formula	symmetry	system	functional	remark	surface energy γ [J m-2]
RhCsSe<sub>2</sub>	P-3m1	(11-20) surface, 9.7 Å thick layer	vdW-DF2	-	0.4
NiTi	Pnma	(010) surface, 4.1 Å film	HSE06	doubtful: it includes the strain energy of another functional's geometry	2.2
SnPb<sub>2</sub>STe<sub>2</sub>	P-3m1	(11-20) surface, 8.8 Å thick layer	vdW-DF2	doubtful: it includes the strain energy of another functional's geometry	0.3
In3Al2NP4	Cm	(010) surface, 7.8 Å film	PBEsol	-	0.8